Simulation summary

crystal; space group; case; theory; remark; result
tetragonal calcium nickel nitride; P4_2/mmc; single-crystalline, (001) top surface, in-plane current with I ⟂ [100], specularity parameter p = 0 at all surfaces; r2SCAN + a Boltzmann size-effect model; "not checked against measurements; its bulk resistivity comes from a calculation that missed its lab check"; "resistivity of a 5 nm wide square wire at 295 K 6.79 uOhm cm; resistivity of a 10 nm wide square wire at 295 K 4.77 uOhm cm; resistivity of a 20 nm wide square wire at 295 K 3.72 uOhm cm"
MAX-phase CGaV2; -; single-crystalline, (10-11) top surface, I ∥ [-12-10], specularity parameter p = 0 at all surfaces; r2SCAN + a Boltzmann size-effect model; "not checked against measurements; its bulk resistivity comes from a calculation that missed its lab check"; "resistivity of a 5 nm wide square wire at 295 K 33.9 uOhm cm; resistivity of a 10 nm wide square wire at 295 K 25.4 uOhm cm; resistivity of a 20 nm wide square wire at 295 K 21.2 uOhm cm"
MgAu2Ga; P63/mmc; (10-11) top surface, current in that plane and perpendicular to [-12-10], single crystal with fully diffuse surfaces; r2SCAN + a Boltzmann size-effect model; "not checked against measurements; its bulk resistivity comes from a calculation that missed its lab check"; "resistivity of a 5 nm wide square wire at 295 K 70.0 uOhm cm; resistivity of a 10 nm wide square wire at 295 K 43.8 uOhm cm; resistivity of a 20 nm wide square wire at 295 K 30.3 uOhm cm"
Pt2Si; I4/mmm; (001) top surface, current along [100], single crystal with fully diffuse surfaces; r2SCAN + a Boltzmann size-effect model; "not checked against measurements; its bulk resistivity comes from a calculation that missed its lab check"; "resistivity of a 5 nm wide square wire at 295 K 43.8 uOhm cm; resistivity of a 10 nm wide square wire at 295 K 24.3 uOhm cm; resistivity of a 20 nm wide square wire at 295 K 14.4 uOhm cm"
L12 Al3Lu; Pm-3m; (001) top surface, current along [100], single crystal with fully diffuse surfaces; r2SCAN + a Boltzmann size-effect model; "not checked against measurements; its bulk resistivity comes from a calculation that missed its lab check"; "resistivity of a 5 nm wide square wire at 295 K 38.8 uOhm cm; resistivity of a 10 nm wide square wire at 295 K 22.6 uOhm cm; resistivity of a 20 nm wide square wire at 295 K 14.4 uOhm cm"
CrB-type VB; Cmcm; (111) top surface, current along [10-1], single crystal with fully diffuse surfaces; r2SCAN + a Boltzmann size-effect model; "not checked against measurements; its bulk resistivity comes from a calculation that missed its lab check"; "resistivity of a 5 nm wide square wire at 295 K 40.4 uOhm cm; resistivity of a 10 nm wide square wire at 295 K 25.8 uOhm cm; resistivity of a 20 nm wide square wire at 295 K 18.3 uOhm cm"
hexagonal osmium; P6_3/mmc; Fuchs–Sondheimer p = 0, no grain-boundary scattering, averaged over orientations; PBEsol + a Boltzmann size-effect model; not checked against measurements; "resistivity of a 5 nm wide square wire at 295 K 18.4 uOhm cm; resistivity of a 10 nm wide square wire at 295 K 12.6 uOhm cm; resistivity of a 20 nm wide square wire at 295 K 9.62 uOhm cm; resistivity of a 50 nm wide square wire at 295 K 7.95 uOhm cm"
breithauptite (nickel monoantimonide); -; single-crystalline, (10-10) top surface, in-plane current with I ⟂ [-12-10], specularity parameter p = 0 at all surfaces; r2SCAN + a Boltzmann size-effect model; "not checked against measurements; its bulk resistivity comes from a calculation that missed its lab check"; "resistivity of a 5 nm wide square wire at 295 K 34.6 uOhm cm; resistivity of a 10 nm wide square wire at 295 K 22.3 uOhm cm; resistivity of a 20 nm wide square wire at 295 K 15.6 uOhm cm"
φ-AgIn2; I4/mcm; (101) top surface, current in that plane and perpendicular to [11-1], single crystal with fully diffuse surfaces; r2SCAN + a Boltzmann size-effect model; "not checked against measurements; its bulk resistivity comes from a calculation that missed its lab check"; "resistivity of a 5 nm wide square wire at 295 K 29.4 uOhm cm; resistivity of a 10 nm wide square wire at 295 K 21.0 uOhm cm; resistivity of a 20 nm wide square wire at 295 K 16.8 uOhm cm"
CsCl-type AgSc; -; single-crystalline, (111) top surface, I ∥ [10-1], specularity parameter p = 0 at all surfaces; r2SCAN + a Boltzmann size-effect model; "not checked against measurements; its bulk resistivity comes from a calculation that missed its lab check"; "resistivity of a 5 nm wide square wire at 295 K 40.5 uOhm cm; resistivity of a 10 nm wide square wire at 295 K 29.3 uOhm cm; resistivity of a 20 nm wide square wire at 295 K 23.9 uOhm cm"
iridium; -; single-crystalline, (111) top surface, in-plane current with I ⟂ [10-1], specularity parameter p = 0 at all surfaces; r2SCAN + a Boltzmann size-effect model; not checked against measurements; "resistivity of a 5 nm wide square wire at 295 K 12.1 uOhm cm; resistivity of a 10 nm wide square wire at 295 K 8.20 uOhm cm; resistivity of a 20 nm wide square wire at 295 K 6.31 uOhm cm"
elemental ruthenium; -; single-crystalline, (10-11) top surface, I ∥ [-12-10], specularity parameter p = 0 at all surfaces; r2SCAN + a Boltzmann size-effect model; not checked against measurements; "resistivity of a 5 nm wide square wire at 295 K 14.9 uOhm cm; resistivity of a 10 nm wide square wire at 295 K 11.2 uOhm cm; resistivity of a 20 nm wide square wire at 295 K 9.17 uOhm cm"
L11 PtCu; R-3m; averaged over orientations, single crystal with fully diffuse surfaces; RPBE + a Boltzmann size-effect model; "not checked against measurements; its bulk resistivity comes from a calculation that missed its lab check"; "resistivity of a 5 nm wide square wire at 295 K 24.0 uOhm cm; resistivity of a 10 nm wide square wire at 295 K 13.9 uOhm cm; resistivity of a 20 nm wide square wire at 295 K 8.79 uOhm cm; resistivity of a 50 nm wide square wire at 295 K 5.72 uOhm cm"
L12 InMg3; -; Fuchs–Sondheimer p = 0, no grain-boundary scattering, averaged over orientations; PBEsol + a Boltzmann size-effect model; "not checked against measurements; its bulk resistivity comes from a calculation that missed its lab check"; "resistivity of a 5 nm wide square wire at 295 K 23.6 uOhm cm; resistivity of a 10 nm wide square wire at 295 K 14.7 uOhm cm; resistivity of a 20 nm wide square wire at 295 K 10.1 uOhm cm; resistivity of a 50 nm wide square wire at 295 K 7.45 uOhm cm"
trigonal tantalum heminitride; P-3m1; single-crystalline, (0001) top surface, I ∥ [11-20], specularity parameter p = 0 at all surfaces; r2SCAN + a Boltzmann size-effect model; "not checked against measurements; its bulk resistivity comes from a calculation that missed its lab check"; "resistivity of a 5 nm wide square wire at 295 K 46.5 uOhm cm; resistivity of a 10 nm wide square wire at 295 K 34.0 uOhm cm; resistivity of a 20 nm wide square wire at 295 K 27.8 uOhm cm"
tetragonal MgPPd5; P4/mmm; single-crystalline, (110) top surface, I ∥ [1-10], specularity parameter p = 0 at all surfaces; r2SCAN + a Boltzmann size-effect model; "not checked against measurements; its bulk resistivity comes from a calculation that missed its lab check"; "resistivity of a 5 nm wide square wire at 295 K 54.5 uOhm cm; resistivity of a 10 nm wide square wire at 295 K 33.9 uOhm cm; resistivity of a 20 nm wide square wire at 295 K 23.0 uOhm cm"
Au2ScAl; Fm-3m; (110) top surface, current in that plane and perpendicular to [1-10], single crystal with fully diffuse surfaces; r2SCAN + a Boltzmann size-effect model; "not checked against measurements; its bulk resistivity comes from a calculation that missed its lab check; the phonons aren't converged; the lattice has imaginary phonons at 295 K in one or more functionals"; "resistivity of a 5 nm wide square wire at 295 K 56.2 uOhm cm; resistivity of a 10 nm wide square wire at 295 K 49.1 uOhm cm; resistivity of a 20 nm wide square wire at 295 K 45.6 uOhm cm"
hexagonal CaPd5; P6/mmm; single-crystalline, (10-11) top surface, I ∥ [-12-10], specularity parameter p = 0 at all surfaces; r2SCAN + a Boltzmann size-effect model; "not checked against measurements; its bulk resistivity comes from a calculation that missed its lab check"; "resistivity of a 5 nm wide square wire at 295 K 44.0 uOhm cm; resistivity of a 10 nm wide square wire at 295 K 33.2 uOhm cm; resistivity of a 20 nm wide square wire at 295 K 27.4 uOhm cm"
hexagonal CaCu5; P6/mmm; single-crystalline, (10-10) top surface, in-plane current with I ⟂ [0001], specularity parameter p = 0 at all surfaces; r2SCAN + a Boltzmann size-effect model; "not checked against measurements; its bulk resistivity comes from a calculation that missed its lab check"; "resistivity of a 5 nm wide square wire at 295 K 26.5 uOhm cm; resistivity of a 10 nm wide square wire at 295 K 17.0 uOhm cm; resistivity of a 20 nm wide square wire at 295 K 12.1 uOhm cm"
orthorhombic AlCu3; Pmmn; top-surface normal (100), J in the surface plane, J ⊥ [001], single crystal, p = 0, b > a setting; r2SCAN + a Boltzmann size-effect model; "not checked against measurements; its bulk resistivity comes from a calculation that missed its lab check"; "resistivity of a 5 nm wide square wire at 295 K 20.9 uOhm cm; resistivity of a 10 nm wide square wire at 295 K 13.3 uOhm cm; resistivity of a 20 nm wide square wire at 295 K 9.28 uOhm cm"
orthorhombic LaPd; Cmcm; Fuchs–Sondheimer p = 0, no grain-boundary scattering, averaged over orientations; r2SCAN + SOC + a Boltzmann size-effect model; "not checked against measurements; its bulk resistivity comes from a calculation that missed its lab check"; "resistivity of a 5 nm wide square wire at 295 K 50.6 uOhm cm; resistivity of a 10 nm wide square wire at 295 K 36.9 uOhm cm; resistivity of a 20 nm wide square wire at 295 K 30.2 uOhm cm; resistivity of a 50 nm wide square wire at 295 K 26.5 uOhm cm"
TiCr2; Fd-3m; (001) top surface, current along [110], single crystal with fully diffuse surfaces; r2SCAN + a Boltzmann size-effect model; "not checked against measurements; its bulk resistivity comes from a calculation that missed its lab check"; "resistivity of a 5 nm wide square wire at 295 K 38.5 uOhm cm; resistivity of a 10 nm wide square wire at 295 K 26.5 uOhm cm; resistivity of a 20 nm wide square wire at 295 K 20.2 uOhm cm"
orthorhombic MoPt2; Immm; single-crystalline, (110) top surface, in-plane current with I ⟂ [1-11], specularity parameter p = 0 at all surfaces; PBEsol + a Boltzmann size-effect model; "not checked against measurements; its bulk resistivity comes from a calculation that missed its lab check; the lattice has imaginary phonons at 295 K in one or more functionals"; "resistivity of a 5 nm wide square wire at 295 K 38.5 uOhm cm; resistivity of a 10 nm wide square wire at 295 K 27.8 uOhm cm; resistivity of a 20 nm wide square wire at 295 K 22.4 uOhm cm"
cubic In2LiPd; Fm-3m; single-crystalline, (111) top surface, in-plane current with I ⟂ [10-1], specularity parameter p = 0 at all surfaces; r2SCAN + a Boltzmann size-effect model; "not checked against measurements; its bulk resistivity comes from a calculation that missed its lab check"; "resistivity of a 5 nm wide square wire at 295 K 34.3 uOhm cm; resistivity of a 10 nm wide square wire at 295 K 21.9 uOhm cm; resistivity of a 20 nm wide square wire at 295 K 15.6 uOhm cm"